Relaxed structures from a DFT study of an O vacancy near the interface of amorphous La2O3 on amorphous SiO2

They can include metastable forms and reference structures, such as a clean host or a free molecule. Learned potentials proposed many of the starting structures, and made any amorphous part.

A periodic cell (La36O123Si35), relaxed in r2SCAN:
194
Lattice="11 0 0 0 11 0 0 0 26.0342" pbc="T T T"
Si 1.311 3.908 0.066
La 4.88 10.449 0.059
O 5.692 8.098 0.229
O 0.933 8.216 0.293
La 1.301 0.866 0.436
O 7.367 10.851 0.598
O 9.94 0.418 0.802
La 8.68 2.997 0.773
O 2.691 3.374 0.816
O 0.077 3.276 0.903
La 10.274 6.486 0.883
O 2.989 10.455 1.07
La 2.762 7.038 1.374
O 6.041 3.292 1.546
O 8.758 4.992 2.184
O 5.351 10.556 2.442
La 7.225 8.994 2.476
O 0.857 6.123 2.573
O 9.503 8.313 2.561
La 6.45 5.326 2.804
O 1.268 0.926 2.903
O 8.571 2.046 2.851
O 4.084 5.743 2.906
La 10.04 0.045 3.275
La 2.724 3.825 3.308
La 6.319 1.541 3.427
O 2.684 8.292 3.388
La 3.102 10.613 3.469
O 6.38 7.495 4.034
O 4.015 2.174 4.097
La 9.636 3.912 4.199
La 0.186 7.58 4.216
O 7.901 10.266 4.364
O 6.943 4.051 4.56
O 1 3.663 4.856
O 0.329 9.858 4.906
O 10.117 1.658 5.031
La 4.002 7.153 4.955
O 3.588 4.922 5.591
O 9.998 5.784 5.63
O 6.307 1.422 5.763
La 1.25 1.504 5.76
O 3.012 10.675 5.981
O 1.801 7.346 6.088
La 7.413 8.518 6.084
La 5.331 3.481 6.211
La 8.461 0.982 6.458
La 1.444 5.109 6.763
O 5.26 8.164 6.864
La 1.312 9.429 7.069
O 8.743 3.07 7.587
O 7.377 10.286 7.646
O 10.588 0.151 7.747
O 1.519 2.758 7.713
La 4.863 10.549 7.684
La 8.81 5.58 7.783
O 8.867 7.902 7.812
O 6.275 4.931 8.073
O 5.019 2.001 8.308
O 10.925 5.201 8.607
O 2.812 9.914 8.671
O 2.917 5.39 8.849
La 4.853 6.787 9.054
La 10.578 2.755 9.181
La 9.303 9.79 9.184
La 7.027 2.931 9.28
La 3.176 2.941 9.393
O 5.201 9.113 9.823
O 8.87 1.323 10.06
O 8.584 4.5 10.145
La 1.173 6.061 10.446
O 0.128 8.518 10.53
O 1.157 3.646 10.737
O 2.656 1.209 10.93
La 2.899 9.806 10.893
O 6.154 6.556 11.133
O 3.211 7.256 11.145
O 8.525 9.784 11.456
O 6.533 2.408 11.589
O 4.166 3.799 11.561
La 6.397 8.822 11.72
La 8.064 5.325 12.146
La 8.515 1.113 12.258
Si 5.398 3.176 12.439
O 4.896 10.551 12.428
La 2.004 2.569 12.589
O 10.645 6.212 12.631
La 10.316 8.721 12.678
La 4.26 6.09 12.807
O 10.999 1.45 13.004
O 1.6 9.725 13.065
O 6.02 4.448 13.21
O 1.927 5.027 13.23
O 8.846 3.326 13.27
O 4.649 2.08 13.43
O 8.211 7.567 13.437
Si 4.809 0.472 13.724
Si 0.546 5.604 13.839
O 5.697 7.71 13.936
O 9.545 10.663 14.066
Si 10.636 0.779 14.446
O 3.429 0.166 14.524
Si 2.109 10.207 14.504
O 6.206 0.315 14.594
O 10.708 4.511 14.72
Si 7.144 7.709 14.662
Si 9.441 3.469 14.755
O 0.917 6.858 14.878
O 0.952 0.145 15.194
O 9.995 2.032 15.327
O 3.475 6.321 15.395
O 2.526 8.885 15.359
O 7.397 9.108 15.487
O 8.227 4.024 15.697
Si 2.203 7.357 15.724
O 7.371 6.517 15.756
Si 6.808 10.542 15.904
O 5.562 4.684 16.112
Si 7.162 5.039 16.378
O 7.936 0.483 16.633
Si 4.174 5.357 16.565
O 3.028 4.262 16.929
O 5.561 10.344 16.919
O 2.072 7.328 17.339
O 0.899 2.809 17.649
O 4.448 6.347 17.818
Si 8.756 0.939 17.945
O 10.356 0.509 18.024
O 7.392 4.934 17.976
Si 2.277 3.513 18.155
O 9.21 2.534 18.264
Si 3.34 7.411 18.364
O 3.98 8.877 18.441
Si 5.206 9.916 18.428
Si 10.794 2.028 18.529
O 3.299 2.372 18.664
O 6.534 9.252 19.115
O 7.928 0.454 19.241
Si 8.536 4.74 19.171
O 4.777 0.24 19.25
O 1.845 4.549 19.329
Si 3.709 1.302 19.803
O 2.852 6.932 19.802
Si 7.619 10.067 20.009
O 0.298 2.065 20.078
O 9.027 9.301 20.249
O 2.392 0.501 20.296
O 7.645 3.991 20.379
Si 2.447 5.523 20.477
O 4.359 2.144 21.026
O 3.776 4.778 21.006
Si 1.06 1.01 21.079
O 0.294 8.212 21.179
Si 10.233 9.418 21.346
O 0.024 10.81 21.271
O 6.878 10.395 21.402
O 1.45 5.933 21.696
Si 4.36 3.54 21.843
Si 7.429 3.795 21.959
Si 1.308 7.483 22.218
O 2.83 8.095 22.191
O 5.844 3.886 22.329
O 1.575 1.666 22.465
O 7.945 2.334 22.479
O 8.127 4.97 22.814
O 9.526 9.368 22.782
O 4.722 9.711 22.94
Si 6.268 10.165 22.854
O 3.472 3.379 23.194
Si 3.85 8.407 23.385
O 6.294 0.57 23.663
Si 2.407 2.24 23.747
O 0.809 7.767 23.727
O 7.115 9.059 23.672
O 4.888 7.238 23.774
Si 7.507 1.661 23.895
Si 8.678 8.698 23.948
O 8.891 7.121 24.043
Si 8.243 5.644 24.277
O 8.75 0.846 24.562
O 3.303 1.342 24.747
O 1.308 3.016 24.672
O 0.907 10.354 24.701
O 3.027 8.738 24.759
O 6.969 2.743 24.93
Si 1.316 8.847 24.903
O 6.775 5.893 24.974
O 9.164 4.897 25.325
Si 5.468 6.837 25.265
O 9.093 9.3 25.389
La 4.836 3.532 25.694
O 1.301 5.484 25.926
Si 8.792 10.837 25.882
O 4.442 5.809 25.965

A periodic cell (La36O123Si35, charge +2), relaxed in HSE06:
194
Lattice="11 0 0 0 11 0 0 0 26.0342" pbc="T T T"
Si 1.306 3.858 0.044
O 5.592 8.062 0.185
La 4.851 10.383 0.172
O 0.952 8.163 0.273
La 1.272 0.826 0.489
O 7.349 10.77 0.647
La 8.657 3.001 0.803
O 0.048 3.163 0.776
O 2.659 3.336 0.841
O 9.938 0.292 0.855
La 10.273 6.461 0.916
O 2.935 10.405 1.119
La 2.758 6.96 1.381
O 6.141 3.284 1.571
O 8.784 4.935 2.204
La 7.25 8.949 2.538
O 5.317 10.517 2.498
O 0.869 6.089 2.573
O 9.483 8.194 2.553
O 1.277 0.942 2.91
O 8.598 2.023 2.856
La 6.509 5.28 2.919
O 4.128 5.676 2.878
La 10.058 0.056 3.328
La 2.745 3.8 3.363
O 2.714 8.223 3.381
La 6.353 1.459 3.466
La 3.017 10.532 3.502
O 4.189 2.306 4.114
O 6.391 7.456 4.078
La 9.648 3.87 4.235
La 0.203 7.546 4.208
O 7.919 10.228 4.352
O 7.063 4.058 4.663
O 0.455 9.823 4.811
O 1.019 3.613 4.907
La 4.013 7.104 4.946
O 10.097 1.632 5.08
O 3.589 4.906 5.593
O 10.059 5.756 5.638
O 6.334 1.379 5.784
La 1.205 1.508 5.868
O 3.014 10.756 5.984
O 1.815 7.327 6.071
La 7.344 8.563 6.129
La 5.34 3.445 6.182
La 8.467 1.005 6.55
La 1.437 5.117 6.766
O 5.195 8.19 6.875
La 1.374 9.417 7.022
O 8.727 3.09 7.621
O 10.57 10.962 7.643
La 8.804 5.588 7.722
O 7.35 10.305 7.684
La 4.846 10.613 7.688
O 1.45 2.783 7.791
O 8.757 7.878 7.818
O 6.276 4.962 8.092
O 4.998 2.058 8.292
O 10.916 5.277 8.607
O 2.796 9.988 8.676
O 2.925 5.444 8.844
La 4.854 6.819 9.014
La 9.312 9.743 9.159
La 10.545 2.931 9.286
La 7.003 2.992 9.273
La 3.164 3.004 9.39
O 5.171 9.192 9.835
O 8.903 1.37 10.04
O 8.617 4.515 10.142
La 1.178 6.16 10.413
O 0.063 8.496 10.522
O 1.192 3.747 10.766
O 2.697 1.282 10.941
La 2.964 9.896 10.878
O 6.161 6.604 11.111
O 3.209 7.318 11.12
O 8.533 9.828 11.45
O 6.565 2.466 11.595
O 4.203 3.844 11.574
La 6.412 8.878 11.666
La 8.069 5.378 12.094
La 8.545 1.156 12.199
Si 5.435 3.227 12.452
O 4.982 10.613 12.463
La 2.044 2.643 12.578
O 10.684 6.262 12.634
La 4.277 6.14 12.717
La 10.323 8.766 12.656
O 0.021 1.563 13.007
O 1.62 9.784 13.072
O 6.056 4.508 13.213
O 8.857 3.393 13.25
O 1.967 5.069 13.284
O 8.233 7.602 13.441
O 4.692 2.138 13.459
Si 4.853 0.533 13.75
Si 0.575 5.653 13.839
O 5.702 7.756 13.881
O 9.587 10.731 14.038
Si 10.657 0.859 14.42
O 3.471 0.195 14.538
Si 2.119 10.281 14.503
Si 7.131 7.766 14.61
O 6.236 0.405 14.661
Si 9.475 3.519 14.711
O 10.721 4.572 14.732
O 0.925 6.904 14.892
O 0.979 0.249 15.188
O 9.994 2.093 15.332
O 3.52 6.452 15.353
O 2.468 8.977 15.425
O 7.355 9.13 15.491
O 8.25 4.088 15.68
O 7.324 6.583 15.748
Si 2.201 7.429 15.713
Si 6.845 10.58 15.916
O 5.548 4.685 16.062
Si 7.129 5.084 16.223
Si 4.164 5.419 16.455
O 8.073 0.383 16.67
O 2.975 4.339 16.758
O 5.625 10.488 16.987
O 2.092 7.299 17.334
O 1.075 2.71 17.828
O 4.454 6.27 17.798
O 7.366 4.981 17.918
Si 8.751 0.98 17.98
O 8.57 2.623 18.092
Si 2.411 3.623 18.07
O 10.368 0.76 18.182
Si 3.375 7.37 18.329
O 4.034 8.82 18.316
Si 5.18 9.923 18.412
O 3.556 2.539 18.482
Si 7.947 3.851 18.822
Si 0.482 1.678 18.878
O 4.492 0.149 19.248
O 6.495 9.325 19.159
O 7.972 0.481 19.292
O 1.949 4.597 19.272
Si 3.582 1.39 19.598
O 1.901 0.931 19.745
O 2.95 6.943 19.802
Si 7.611 10.093 20.046
O 9.018 9.316 20.247
O 0.022 2.172 20.372
O 7.935 3.902 20.371
Si 2.497 5.556 20.477
O 4.038 2.061 20.968
O 3.759 4.741 21.051
O 0.236 8.168 21.172
Si 0.896 1.087 21.26
O 0.083 10.744 21.276
Si 10.2 9.375 21.372
O 6.881 10.456 21.418
O 1.45 5.945 21.646
Si 4.327 3.442 21.79
O 5.897 3.651 21.927
Si 7.496 3.681 21.979
O 2.78 8.136 22.145
Si 1.287 7.483 22.216
O 1.761 1.522 22.49
O 8.029 2.257 22.511
O 8.049 4.924 22.788
O 9.49 9.408 22.788
O 4.693 9.725 22.85
Si 6.236 10.175 22.855
O 3.626 3.26 23.221
Si 3.817 8.439 23.339
O 7.076 9.053 23.638
O 6.28 0.568 23.669
O 4.833 7.25 23.705
O 0.791 7.762 23.712
Si 2.537 2.172 23.829
Si 7.501 1.626 23.945
O 8.834 7.106 23.888
Si 8.629 8.682 23.927
Si 8.187 5.657 24.251
O 8.719 0.822 24.648
O 1.397 2.995 24.614
O 3.007 8.773 24.706
O 0.877 10.339 24.708
O 3.376 1.28 24.841
O 6.94 2.776 24.877
O 6.715 5.916 24.894
Si 1.308 8.838 24.905
Si 5.388 6.823 25.201
O 9.098 4.941 25.314
O 9.042 9.241 25.376
La 4.843 3.517 25.846
O 1.264 5.429 25.928
O 4.369 5.77 25.859
Si 8.771 10.766 25.939

A periodic cell (La36O123Si35, charge +1, net moment 1 μB), relaxed in HSE06:
194
Lattice="11 0 0 0 11 0 0 0 26.0342" pbc="T T T"
Si 1.31 3.904 0.05
La 4.874 10.41 0.134
O 5.632 8.091 0.182
O 0.958 8.194 0.295
La 1.291 0.874 0.45
O 7.367 10.794 0.657
O 9.952 0.333 0.85
La 8.667 3.021 0.797
O 0.053 3.212 0.792
O 2.659 3.371 0.851
La 10.275 6.494 0.92
O 2.971 10.481 1.103
La 2.764 6.986 1.381
O 6.084 3.3 1.577
O 8.781 4.954 2.221
La 7.244 8.987 2.544
O 5.335 10.545 2.488
O 0.873 6.127 2.589
O 9.482 8.223 2.552
O 1.277 0.961 2.92
O 8.584 2.044 2.86
La 6.483 5.314 2.865
O 4.106 5.701 2.905
La 10.066 0.068 3.305
La 2.733 3.818 3.349
La 6.328 1.518 3.436
O 2.735 8.262 3.374
La 3.048 10.57 3.481
O 4.107 2.26 4.13
O 6.371 7.48 4.065
La 9.609 3.885 4.244
La 0.178 7.559 4.213
O 7.938 10.221 4.387
O 6.998 4.096 4.623
O 0.434 9.836 4.811
O 0.997 3.651 4.884
La 3.994 7.113 4.948
O 10.113 1.638 5.068
O 3.571 4.908 5.606
O 6.367 1.438 5.745
O 10.014 5.77 5.652
La 1.239 1.528 5.793
O 3.014 10.741 5.997
O 1.787 7.327 6.067
La 7.339 8.523 6.126
La 5.33 3.457 6.185
La 8.47 0.957 6.506
La 1.423 5.117 6.767
O 5.194 8.161 6.883
La 1.349 9.427 7.015
O 8.727 3.054 7.606
O 7.323 10.284 7.661
La 4.83 10.556 7.708
O 10.541 10.925 7.669
O 1.45 2.756 7.757
La 8.788 5.559 7.754
O 8.713 7.843 7.853
O 6.266 4.919 8.097
O 4.988 2.015 8.286
O 10.906 5.236 8.616
O 2.796 9.896 8.68
O 2.911 5.414 8.849
La 4.846 6.783 9.048
La 9.274 9.713 9.171
La 7.003 2.929 9.255
La 10.541 2.87 9.251
La 3.153 2.962 9.375
O 5.175 9.122 9.853
O 8.899 1.32 10.037
O 8.592 4.467 10.145
La 1.174 6.106 10.432
O 0.044 8.452 10.529
O 1.173 3.692 10.751
O 2.671 1.229 10.912
La 2.929 9.828 10.886
O 6.153 6.558 11.142
O 3.209 7.258 11.159
O 4.185 3.799 11.549
O 8.496 9.777 11.458
O 6.54 2.395 11.572
La 6.388 8.817 11.717
La 8.053 5.321 12.11
La 8.535 1.111 12.199
Si 5.411 3.166 12.422
O 4.889 10.532 12.437
La 2.026 2.586 12.563
O 10.692 6.221 12.642
La 10.298 8.711 12.661
La 4.271 6.08 12.778
O 0.021 1.49 13.011
O 1.576 9.73 13.051
O 8.861 3.332 13.231
O 6.036 4.433 13.197
O 1.962 5.013 13.277
O 4.654 2.076 13.415
O 8.238 7.529 13.468
Si 4.789 0.471 13.713
Si 0.576 5.601 13.849
O 5.723 7.68 13.947
O 9.544 10.688 14.027
Si 10.636 0.79 14.422
O 3.402 0.177 14.502
Si 2.086 10.211 14.486
O 6.178 0.309 14.596
Si 9.461 3.464 14.702
O 10.714 4.51 14.716
Si 7.161 7.694 14.669
O 0.933 6.835 14.916
O 0.93 0.139 15.193
O 9.981 2.034 15.322
O 2.512 8.896 15.348
O 3.508 6.352 15.402
O 7.407 9.107 15.487
O 8.238 4.011 15.657
Si 2.218 7.369 15.726
O 7.381 6.521 15.808
Si 6.778 10.525 15.881
O 5.572 4.679 16.148
Si 7.173 5.016 16.326
O 7.889 0.505 16.639
Si 4.184 5.389 16.567
O 3.023 4.309 16.934
O 5.548 10.318 16.903
O 2.103 7.345 17.344
O 0.857 2.892 17.667
O 4.473 6.358 17.829
Si 8.693 0.946 17.934
O 7.471 4.794 17.941
O 10.295 0.637 17.993
Si 2.274 3.569 18.153
O 9.162 2.646 18.338
Si 3.36 7.417 18.376
Si 5.204 9.93 18.42
O 4.001 8.878 18.474
Si 10.828 2.07 18.565
O 3.26 2.389 18.62
Si 8.539 4.181 18.973
O 6.554 9.32 19.109
O 4.763 0.276 19.192
O 7.917 0.538 19.265
O 1.83 4.575 19.343
Si 3.698 1.327 19.756
O 2.866 6.934 19.806
Si 7.606 10.129 20.034
O 0.277 2.082 20.104
O 9.03 9.394 20.242
O 2.379 0.538 20.255
O 7.914 3.829 20.4
Si 2.436 5.548 20.498
O 4.369 2.17 20.952
O 3.74 4.781 21.035
Si 1.089 1.026 21.107
O 0.245 8.233 21.184
O 0.049 10.837 21.284
Si 10.223 9.464 21.363
O 6.857 10.46 21.407
O 1.416 5.97 21.686
Si 4.404 3.543 21.803
Si 7.516 3.737 21.982
O 5.923 3.917 22.116
Si 1.276 7.518 22.222
O 2.784 8.142 22.166
O 1.643 1.69 22.46
O 7.952 2.276 22.532
O 8.196 4.922 22.809
O 9.498 9.44 22.78
O 4.705 9.72 22.885
Si 6.247 10.166 22.855
O 3.619 3.32 23.197
Si 3.815 8.44 23.357
O 7.096 9.032 23.617
O 6.292 0.538 23.711
O 4.821 7.246 23.732
O 0.791 7.796 23.728
Si 2.482 2.251 23.758
O 8.898 7.131 23.925
Si 8.659 8.704 23.918
Si 7.486 1.637 23.96
Si 8.241 5.678 24.251
O 1.394 3.088 24.62
O 8.729 0.857 24.655
O 3.012 8.787 24.731
O 0.88 10.36 24.736
O 3.312 1.341 24.786
O 6.926 2.752 24.937
O 6.753 5.948 24.861
Si 1.311 8.86 24.919
Si 5.429 6.839 25.208
O 9.109 4.97 25.361
O 9.051 9.276 25.371
La 4.815 3.516 25.791
O 4.438 5.786 25.915
Si 8.785 10.797 25.934
O 1.283 5.48 25.961

A periodic cell (La36O123Si35, charge +1, net moment 1 μB), relaxed in HSE06:
194
Lattice="11 0 0 0 11 0 0 0 26.0342" pbc="T T T"
Si 1.361 3.904 0.031
La 4.879 10.406 0.143
O 5.658 8.078 0.248
O 0.953 8.193 0.353
La 1.318 0.89 0.477
O 7.389 10.808 0.629
La 8.697 3.011 0.788
O 0.091 3.227 0.763
O 2.694 3.358 0.849
O 9.966 0.389 0.85
La 10.311 6.462 0.933
O 2.984 10.479 1.119
La 2.798 6.979 1.388
O 6.136 3.274 1.551
O 8.799 4.941 2.214
La 7.258 8.967 2.517
O 5.354 10.538 2.478
O 0.908 6.095 2.598
O 9.493 8.204 2.553
La 6.491 5.302 2.849
O 1.294 0.967 2.929
O 8.604 2.042 2.852
O 4.12 5.685 2.911
La 10.07 0.062 3.304
La 2.724 3.81 3.35
La 6.353 1.502 3.425
O 2.754 8.258 3.376
La 3.064 10.568 3.492
O 6.388 7.47 4.047
O 4.139 2.271 4.105
La 9.608 3.877 4.245
La 0.193 7.55 4.207
O 7.941 10.227 4.36
O 7.007 4.082 4.607
O 0.437 9.826 4.805
O 0.992 3.632 4.89
La 4.005 7.101 4.945
O 10.102 1.627 5.062
O 3.562 4.895 5.6
O 10.025 5.772 5.64
O 6.357 1.419 5.737
La 1.217 1.512 5.812
O 3.011 10.742 5.986
O 1.798 7.324 6.064
La 7.342 8.538 6.102
La 5.323 3.443 6.161
La 8.461 0.972 6.507
La 1.419 5.111 6.758
O 5.195 8.167 6.858
La 1.346 9.419 7.008
O 8.717 3.074 7.584
O 10.551 10.954 7.643
La 8.784 5.574 7.734
O 7.326 10.289 7.652
La 4.827 10.558 7.698
O 1.435 2.761 7.758
O 8.734 7.862 7.815
O 6.259 4.93 8.071
O 4.981 2.022 8.273
O 10.896 5.248 8.604
O 2.776 9.936 8.666
O 2.9 5.404 8.836
La 4.83 6.773 9.014
La 9.28 9.731 9.142
La 6.989 2.949 9.237
La 10.528 2.887 9.243
La 3.139 2.953 9.368
O 5.15 9.129 9.804
O 8.883 1.342 10.013
O 8.583 4.483 10.125
La 1.166 6.109 10.417
O 0.053 8.482 10.492
O 1.155 3.702 10.746
O 2.647 1.231 10.912
La 2.888 9.827 10.869
O 6.129 6.554 11.094
O 3.189 7.273 11.119
O 8.476 9.804 11.408
O 4.174 3.806 11.52
O 6.533 2.422 11.561
La 6.367 8.831 11.651
La 8.016 5.32 12.086
La 8.523 1.126 12.179
Si 5.388 3.174 12.408
O 4.857 10.525 12.416
La 2.006 2.592 12.559
O 10.714 6.249 12.649
La 10.277 8.726 12.619
La 4.249 6.088 12.742
O 0.016 1.473 12.994
O 1.547 9.684 13.053
O 8.838 3.357 13.231
O 5.999 4.438 13.201
O 1.987 5.03 13.254
O 8.204 7.55 13.339
O 4.62 2.075 13.38
Si 4.736 0.47 13.687
Si 0.603 5.609 13.84
O 5.697 7.672 13.868
O 9.512 10.687 13.982
Si 10.605 0.778 14.404
O 3.333 0.195 14.456
Si 2.046 10.191 14.483
O 6.087 0.311 14.611
Si 7.147 7.713 14.556
Si 9.476 3.473 14.689
O 10.759 4.482 14.677
O 0.974 6.804 14.938
O 0.876 0.098 15.192
O 9.957 2.029 15.284
O 3.57 6.378 15.441
O 2.508 8.898 15.366
O 7.372 9.113 15.363
O 8.307 4.065 15.691
O 7.446 6.572 15.692
Si 2.246 7.364 15.747
Si 6.689 10.468 15.855
O 5.686 4.761 16.285
Si 7.29 5.127 16.337
Si 4.264 5.452 16.625
O 7.788 0.359 16.67
O 5.46 10.171 16.863
O 3.116 4.357 16.991
O 2.099 7.326 17.364
O 0.861 3.047 17.721
O 7.759 5.154 17.95
O 4.498 6.433 17.89
Si 8.269 1.088 17.995
O 9.89 1.296 18.07
O 7.616 2.577 18.134
Si 2.339 3.608 18.181
Si 3.329 7.438 18.422
Si 5.174 9.878 18.413
O 3.899 8.922 18.547
O 3.253 2.345 18.559
Si 10.79 2.429 18.732
Si 8.165 3.897 18.84
O 6.511 9.193 19.063
O 4.8 0.267 19.158
O 7.857 0.37 19.355
O 1.931 4.557 19.427
Si 3.715 1.308 19.711
O 2.851 6.949 19.855
Si 7.579 9.938 20.032
O 2.399 0.53 20.241
O 0.348 2.167 20.204
O 9.029 9.249 20.256
O 8.049 4.006 20.409
Si 2.49 5.561 20.575
O 4.381 2.2 20.875
Si 1.119 1 21.119
O 3.816 4.834 21.116
O 0.292 8.233 21.232
O 0.031 10.833 21.2
Si 10.23 9.438 21.356
O 6.796 10.185 21.403
Si 4.459 3.527 21.788
O 1.458 5.966 21.758
Si 7.594 3.787 21.982
O 5.994 3.872 22.052
O 2.821 8.14 22.243
Si 1.308 7.519 22.283
O 1.696 1.587 22.499
O 8.079 2.333 22.498
O 8.207 4.988 22.823
O 9.51 9.464 22.781
Si 6.272 10.126 22.901
O 4.72 9.73 23.067
O 3.694 3.245 23.179
Si 3.84 8.415 23.451
O 6.371 0.585 23.581
O 7.135 9.058 23.741
Si 2.543 2.201 23.767
O 4.866 7.227 23.789
O 0.803 7.797 23.78
Si 7.557 1.663 23.905
O 8.953 7.157 23.967
Si 8.712 8.73 23.956
Si 8.293 5.704 24.279
O 8.771 0.869 24.632
O 1.468 3.079 24.603
O 3.373 1.317 24.818
O 3.026 8.713 24.828
O 0.936 10.356 24.769
O 6.973 2.771 24.877
O 6.822 5.971 24.926
Si 1.325 8.848 24.979
Si 5.48 6.829 25.266
O 9.174 4.958 25.351
O 9.14 9.309 25.393
La 4.857 3.486 25.788
O 1.343 5.481 25.945
Si 8.816 10.827 25.928
O 4.501 5.757 25.959

A periodic cell (La36O123Si35), relaxed in HSE06:
194
Lattice="11 0 0 0 11 0 0 0 26.0342" pbc="T T T"
Si 1.351 3.922 0.039
La 4.887 10.43 0.124
O 5.657 8.098 0.264
O 0.952 8.207 0.352
La 1.321 0.91 0.466
O 7.394 10.817 0.641
La 8.699 3.026 0.778
O 0.089 3.25 0.794
O 2.692 3.378 0.848
O 9.97 0.396 0.858
La 10.3 6.484 0.917
O 3.002 10.521 1.117
La 2.788 6.998 1.392
O 6.09 3.29 1.551
O 8.791 4.955 2.211
O 9.483 8.216 2.549
La 7.247 8.989 2.522
O 5.362 10.559 2.479
O 0.894 6.127 2.596
La 6.472 5.324 2.814
O 1.29 0.971 2.947
O 8.594 2.056 2.851
O 4.102 5.697 2.922
La 10.069 0.066 3.299
La 2.724 3.813 3.343
La 6.34 1.543 3.408
O 2.773 8.282 3.375
La 3.088 10.591 3.486
O 6.372 7.481 4.042
O 4.093 2.237 4.112
La 9.588 3.885 4.242
La 0.161 7.55 4.214
O 7.951 10.215 4.384
O 6.971 4.108 4.579
O 0.409 9.821 4.814
O 0.981 3.652 4.875
La 3.994 7.104 4.948
O 10.105 1.632 5.058
O 3.558 4.89 5.605
O 9.991 5.775 5.645
O 6.39 1.464 5.711
La 1.233 1.519 5.773
O 3.004 10.732 6.003
O 1.78 7.316 6.058
La 7.343 8.511 6.103
La 5.332 3.458 6.173
La 8.465 0.945 6.494
La 1.418 5.104 6.762
O 5.196 8.153 6.864
La 1.336 9.417 7.011
O 8.72 3.051 7.588
O 7.314 10.272 7.64
O 1.441 2.743 7.739
La 4.823 10.516 7.724
O 10.547 10.938 7.665
La 8.779 5.554 7.763
O 8.72 7.84 7.835
O 6.263 4.904 8.073
O 4.99 1.994 8.271
O 10.899 5.22 8.61
O 2.787 9.852 8.675
O 2.903 5.381 8.835
La 4.831 6.757 9.048
La 10.534 2.847 9.232
La 6.998 2.911 9.247
La 9.274 9.707 9.158
La 3.143 2.926 9.361
O 5.169 9.1 9.825
O 8.886 1.311 10.017
O 8.575 4.457 10.134
La 1.177 6.073 10.433
O 0.049 8.445 10.494
O 1.159 3.658 10.734
O 2.655 1.191 10.89
La 2.901 9.788 10.887
O 6.14 6.527 11.108
O 3.208 7.23 11.127
O 8.479 9.767 11.415
O 4.182 3.761 11.503
O 6.531 2.357 11.558
La 6.38 8.793 11.697
La 8.029 5.29 12.116
La 8.535 1.094 12.195
Si 5.39 3.123 12.396
O 4.855 10.483 12.431
La 2.012 2.548 12.553
O 10.725 6.214 12.643
La 10.284 8.688 12.632
La 4.267 6.044 12.775
O 0.045 1.405 12.983
O 1.565 9.638 13.047
O 8.876 3.318 13.198
O 6.006 4.388 13.183
O 1.999 4.993 13.22
O 4.614 2.035 13.373
O 8.218 7.522 13.372
Si 4.744 0.432 13.703
Si 0.62 5.568 13.83
O 5.721 7.614 13.885
O 9.521 10.643 13.969
Si 10.618 0.73 14.403
O 3.334 0.161 14.46
Si 2.059 10.141 14.483
O 6.098 0.282 14.614
O 10.784 4.432 14.65
Si 7.163 7.673 14.604
Si 9.485 3.438 14.676
O 1.006 6.758 14.921
O 0.878 0.033 15.187
O 9.966 1.989 15.252
O 2.541 8.843 15.342
O 7.354 9.091 15.385
O 3.602 6.331 15.45
O 8.305 4.048 15.627
O 7.472 6.542 15.734
Si 2.275 7.312 15.744
Si 6.722 10.474 15.884
O 5.731 4.749 16.35
Si 7.354 5.091 16.417
O 7.848 0.362 16.636
Si 4.295 5.419 16.667
O 5.499 10.223 16.909
O 3.119 4.355 17.016
O 2.1 7.296 17.355
O 0.782 3.159 17.756
O 4.505 6.441 17.904
Si 8.315 1.117 17.978
O 7.928 5.095 17.955
O 9.923 1.312 18.099
O 7.633 2.579 18.135
Si 2.278 3.608 18.184
Si 3.329 7.445 18.414
Si 5.15 9.904 18.443
O 3.186 2.32 18.518
O 3.871 8.941 18.488
Si 10.586 2.659 18.762
Si 8.447 3.817 18.846
O 6.444 9.181 19.138
O 4.737 0.268 19.206
O 7.834 0.336 19.293
O 1.992 4.569 19.461
Si 3.642 1.333 19.705
O 2.852 6.992 19.859
Si 7.56 9.953 20.033
O 0.284 2.28 20.207
O 2.328 0.575 20.26
O 8.998 9.245 20.283
O 8.002 4.005 20.398
Si 2.512 5.599 20.585
O 4.304 2.264 20.85
Si 1.026 1.107 21.075
O 3.845 4.923 21.177
O 0.311 8.311 21.23
O 10.954 10.913 21.195
Si 10.216 9.493 21.35
O 6.814 10.261 21.424
Si 4.439 3.562 21.789
O 1.458 6.017 21.752
Si 7.58 3.794 21.938
O 5.975 3.834 22.111
O 2.832 8.179 22.249
Si 1.312 7.568 22.267
O 1.623 1.642 22.49
O 8.075 2.353 22.52
O 8.169 4.996 22.823
O 9.524 9.477 22.796
Si 6.283 10.155 22.911
O 4.732 9.752 23.092
O 3.648 3.277 23.177
Si 3.845 8.44 23.459
O 6.372 0.596 23.634
Si 2.493 2.228 23.74
O 7.139 9.067 23.737
O 4.863 7.247 23.808
O 0.81 7.825 23.775
Si 7.559 1.69 23.916
O 8.952 7.163 23.983
Si 8.717 8.739 23.954
Si 8.282 5.706 24.269
O 1.434 3.098 24.619
O 8.775 0.897 24.653
O 3.331 1.342 24.795
O 3.027 8.739 24.837
O 0.929 10.374 24.787
O 6.973 2.778 24.916
O 6.824 5.989 24.95
Si 1.324 8.866 24.977
O 9.167 4.963 25.346
Si 5.481 6.848 25.281
O 9.136 9.32 25.397
La 4.841 3.501 25.745
Si 8.819 10.839 25.931
O 1.335 5.5 25.956
O 4.505 5.776 25.981
